r2SCAN+rVV10 run on KLiPRb (#164) finished: crystal density = 2.34 g/cm³, energy above the convex hull of competing phases = 65 meV per atom, atomisation energy per atom = 2.17 eV/atom
r2SCAN+rVV10 run on Ca3Se7Sn4 (#166) finished: average volume per atom = 26.8 Å^3/atom
RPBE run on AlRhTm (#62), (101) surface finished: adsorption energy of atomic hydrogen at the GGA-RPBE level = -0.38 eV, RPBE adsorption energy of CH3 = 0.59 eV, H adsorption energy minus CH3 adsorption energy (RPBE) = -0.97 eV
r2SCAN+rVV10 run on CaO6PbTe (#149) finished: net spin moment = 0.00 Bohr magnetons per atom